- Sc,Ta-codoped polar orthorhombic ZrO₂ (Pca2₁) with 3.12% Sc and 3.12% Ta on the cation sites, stress-free, one Zr₃₀ScTaO₆₄ SQS, monodomain, 1 = long axis, 3 = polarization direction with fluorite as the nonpolar reference: r2SCAN+rVV10 (remark: not checked against measurements) d33 piezoelectric coefficient -2.6 pm/V, d31 piezoelectric coefficient -2.8 pm/V, d32 piezoelectric coefficient -3.0 pm/V, d15 piezoelectric coefficient -3.0 pm/V, d24 piezoelectric coefficient 8.3 pm/V, effective d33,f of a film clamped by its substrate, along c -4.41 pm/V
- indium gallium zinc oxide (ZnInGaO₄) (R3m, no. 160), Bi_Zn defect: r2SCAN with HSE06 band edges (remark: spin-orbit coupling matters here, and is left out; an unsure finite-size correction; the host's gap may be too narrow) transition level ε(3+/2+) measured from the VBM 0.68 eV, transition level ε(3+/2+) measured down from the CBM 2.35 eV